Simulation summary

compound	space group	case	method	result	lab value
WGeSi	-	(100) thin film, ≈8-Å-thick layer	PBE	a 3.287 Å; cell length b 8.083 Å; avg. NN distance rNN 2.599 Å; vertical height h between the lowest and highest atoms 6.782 Å	-
orthorhombic Sn2GeSiO8	Cmm2, no. 35	-	PBEsol	a 6.407 Å; cell length b 6.422 Å; cell length c 6.027 Å	-
tetragonal Cd2SSe	P4/mmm, no. 123	-	PBEsol	a 3.900 Å; cell length c 5.519 Å; D_calc 6.643 g/cm^3; avg. NN distance rNN 2.758 Å; shortest nearest-neighbor distance 2.758 Å	-
orthorhombic CoNi3Si8	Pmmm, no. 47	-	PBEsol	a 3.793 Å; cell length b 5.341 Å; cell length c 7.583 Å	-
Al6C3N2	R-3m	-	PBE	a 3.275 Å; cell length c 40.51 Å	a = 3.248, c = 40.03 Å (X-ray diffraction)
tetragonal Pb2CuTeO6	I4/m, no. 87	-	r2SCAN	a 5.411 Å; cell length c 8.850 Å	-
CsCdBr3	P63/mmc	-	r2SCAN	a 7.752 Å; cell length c 6.764 Å	a = 7.681, c = 6.726 Å (hexagonal)
pre-perovskite PbTiO3	I4/m, no. 87	vanadium at the Ti position, 12.5% V doping	PBE	a 12.64 Å; cell length c 3.803 Å; average bond length at the dopant site (4 nearest neighbors) 1.882 Å; per-atom volume change ΔV/V0 -0.616 %	-